Calculated properties

Q: What does transition-state theory on r2SCAN+rVV10 give for the reaction Mo(PhEt)2 → Mo(PhEt)* + PhEt (Mo(PhEt)2 = bis(ethylbenzene)molybdenum) on a-HfO2 slab with 6.7 surface OH per nm² (1.19 nm² slab cell, gas phase at 10 Pa) (remark: this method missed its lab check on sticking probabilities; a lower path may exist; an approximate top, which may be no true saddle; crowded by its periodic images; its electronic state is in doubt; one patch of a glass that a learned potential made; the saddle covers only part of the step; with estimated vibrations)?
A: The Arrhenius activation energy Ea with the adsorbed state as initial state, T = 250 °C is 2.06 eV, the log10 of the pre-exponential factor for the reaction from the adsorbed state in s⁻¹ at 250 °C is 11.9, the log10(k/s⁻¹) from the adsorbed state at 250 °C is -8.0, the log10 of the rate constant of the reverse reaction in s⁻¹ at 250 °C is 4.4 and the lg of the reactive collision probability at the surface at 250 °C is -13.5.

Task: estimate the r2SCAN+rVV10 result for HfCl4 adsorbed on a full inhibitor layer of 1,2-ethanedithiol (bound by ethanedithiol → C2H5S2* + ½ H2; 3.2 per nm²), less one molecule per cell, on bare Ru(0001) slab (surface cell area 1.57 nm²) (remark: not checked against measurements).
Answer: adsorption energy of the intact molecule, negative when bound -2.90 eV

Q: What does HSE06-D3(BJ)//r2SCAN+rVV10 give for the reaction Ru(chd)(CO)2* + H2 → Ru(chd)(CO)2(H2) (which leaves the surface) on amorphous Al2O3 with 7.2 OH per nm² on which Ru(chd)(CO)3 has adsorbed as Ru(chd)(CO)2* with release of CO (surface cell area 1.11 nm²) (remark: not checked against measurements; one patch of a glass that a learned potential made; the saddle may be that of another motion; the slab has a lower form)?
A: The activation energy Ea referenced to the adsorbed state is 0.71 eV and the apparent activation energy relative to the separated reactants is 0.59 eV.

Q: What does transition-state theory on r2SCAN+rVV10 give for the reaction Si(OH)(OtBu)3 → Si(OH)(OtBu)2* + OtBu* (Si(OH)(OtBu)3 = tris(tert-butoxy)(hydroxy)silane) at a full inhibitor layer of (dimethylamino)trimethylsilane (bound by SiMe3(NMe2) → SiC5H14N* + ½ H2; 2.0 per nm²) on bare W(110) slab (1.48 nm² slab cell, gas phase at 10 Pa) (remark: not checked against measurements; from a constrained structure, not a true saddle; the final products' energy is unknown; the inhibitors move aside, over an unknown barrier; with estimated vibrations)?
A: The log10(r_net / s⁻¹) per site at 150 °C, competing reactions neglected is -71.9, the log10(r_net / s⁻¹) per site at 250 °C, competing reactions neglected is -59.0 and the log10(r_net / s⁻¹) per site at 350 °C, competing reactions neglected is -50.2.

Q: What does transition-state theory on ωB97M-V//r2SCAN+rVV10 give for the reaction O-[C3H9Si]* + AlHMe2 → O-AlHMe* + [C3H9Si]Me (AlHMe2 = hydridodimethylaluminium) at a full inhibitor layer of (dimethylamino)trimethylsilane (bound by SiMe3(NMe2) + H* → SiC3H9* + C2H7N; 2.8 per nm²), less one molecule per cell, on a-SiO2 slab with 4.1 surface OH per nm² (1.45 nm² slab cell, gas phase at 10 Pa) (remark: not checked against measurements; one patch of a glass that a learned potential made; the slab has a lower form; with estimated vibrations)?
A: The log10(r_net / s⁻¹) per site at 150 °C, competing reactions neglected is -10.0, the log10(r_net / s⁻¹) per site at 250 °C, competing reactions neglected is -8.3 and the log10(r_net / s⁻¹) per site at 350 °C, competing reactions neglected is -7.2.

Q: What does transition-state theory on r2SCAN+rVV10 give for the reaction Ru(EtCp)2 → C14H17Ru* + H* (by C-H scission; Ru(EtCp)2 = bis(ethylcyclopentadienyl)ruthenium) at a full inhibitor layer of (dimethylamino)dimethyl(octyl)silane (bound by SiMe2(nOct)(NMe2) → SiC12H28N* + ½ H2; 1.3 per nm²) on bare Cu(111) slab (1.48 nm² slab cell, gas phase at 10 Pa) (remark: not checked against measurements; an unconfirmed saddle; the inhibitors move aside, over an unknown barrier; with estimated vibrations)?
A: The Arrhenius activation energy Ea with the adsorbed state as initial state, T = 250 °C is 1.56 eV, the log10 of the pre-exponential factor for the reaction from the adsorbed state in s⁻¹ at 250 °C is 13.9, the log10(k/s⁻¹) from the adsorbed state at 250 °C is -1.2, the log10 of the rate constant of the reverse reaction in s⁻¹ at 250 °C is 2.8 and the lg of the reactive collision probability at the surface at 250 °C is -13.3.

Q: What does transition-state theory on optB88-vdW//r2SCAN+rVV10 give for the reaction MoOF3* + H2 → MoHOF2* + HF on a-WO3 (4.1 OH nm⁻²), modelling the native oxide of tungsten, bearing the surface product of O-H* + MoOF4 → O-MoOF3* + HF (1.46 nm² slab cell, gas phase at 10 Pa) (remark: not checked against measurements; one patch of a glass that a learned potential made; the precursor's own reaction is doubtful)?
A: The Arrhenius activation energy Ea with the adsorbed state as initial state, T = 250 °C is 1.41 eV, the log10(k/s⁻¹) from the adsorbed state at 250 °C is -3.4, the log10 of the rate constant of the reverse reaction in s⁻¹ at 250 °C is 12.1, the kB T² d ln k_des/dT for the gaseous product at 250 °C is 0.42 eV, the base-10 logarithm of the product desorption rate constant in s⁻¹ at 250 °C is 11.1 and the lg of the reactive collision probability at the surface at 250 °C is -16.0.

Q: What does optB88-vdW//r2SCAN+rVV10 give for tricarbonyl(cycloheptatriene)molybdenum adsorbed on a full inhibitor layer of acetic acid (bound by AcOH → C2H3O* + O* + ½ H2; 3.9 per nm²), less one molecule per cell, on bare Mo(110) slab (surface cell area 1.54 nm²) (remark: not checked against measurements)?
A: The adsorption energy of the intact molecule, negative when bound is -1.48 eV.

Q: What does HSE06-D3(BJ)//r2SCAN+rVV10 give for the reaction Mo(MeCp)(CO)(NO)* + H2 → MoH(CO)(NO)* + MeCpH on amorphous MoO3 with 4.1 OH per nm² (a model of molybdenum's native oxide), carrying the product of Mo(MeCp)(CO)2(NO) → Mo(MeCp)(CO)(NO)* + CO (surface cell area 1.46 nm²) (remark: not checked against measurements; a higher saddle may lie on the way; a lower path may exist; a spin crossing wasn't calculated; its electronic state is in doubt; one patch of a glass that a learned potential made; the precursor's own reaction is doubtful)?
A: The activation energy Ea referenced to the adsorbed state is 1.62 eV and the apparent activation energy relative to the separated reactants is 1.50 eV.

Task: estimate the r2SCAN+rVV10 result for the reaction O-[C3H9Si]* + Hf(NMe2)4 → O-Hf(NMe2)3* + [C3H9Si]NMe2 (Hf(NMe2)4 = tetrakis(dimethylamido)hafnium) at a full inhibitor layer of (dimethylamino)trimethylsilane (bound by SiMe3(NMe2) + H* → SiC3H9* + C2H7N; 3.4 per nm²), less one molecule per cell, on Si(100)-(2×1):OH,H (one pair per dimer, OH confined to one side of the dimer row) (surface cell area 1.18 nm²) (remark: not checked against measurements).
Answer: reaction energy to the adsorbed products, relative to the separated reactants 0.20 eV

Q: What does transition-state theory on rev-vdW-DF2//r2SCAN+rVV10 give for H2O adsorbed on a full inhibitor layer of (dimethylamino)trimethylsilane (bound by SiMe3(NMe2) → SiC5H14N* + ½ H2; 2.0 per nm²) on bare Co(0001) slab (surface cell area 1.47 nm²) (remark: r2SCAN+rVV10 missed its lab check on layers' densities and losses)?
A: The Arrhenius activation energy for molecular desorption (250 °C) is 0.31 eV, the log10[k_des,mol (s⁻¹)] at 150 °C is 11.0, the log10[k_des,mol (s⁻¹)] at 250 °C is 11.7, the log10[k_des,mol (s⁻¹)] at 350 °C is 12.2 and the log10[k_des,mol (s⁻¹)] at 450 °C is 12.5.

Task: estimate the transition-state theory on optB88-vdW//r2SCAN+rVV10 result for tetrakis(dimethylamido)hafnium adsorbed on a full inhibitor layer of bis(dimethylamino)dimethylsilane (bound by SiMe2(NMe2)2 → SiC4H12N* + C2H6N*; 1.3 per nm²), less one molecule per cell, on uncovered cubic TaN(100) in a distorted form (surface cell area 1.54 nm²) (remark: not checked against measurements; its electronic state is in doubt; the ideal slab's distortion is peculiar to this cell; with estimated vibrations).
Answer: Arrhenius activation energy for molecular desorption (250 °C) 3.35 eV, log10[k_des,mol (s⁻¹)] at 150 °C -14.3, log10[k_des,mol (s⁻¹)] at 250 °C -6.6 and log10[k_des,mol (s⁻¹)] at 350 °C -1.5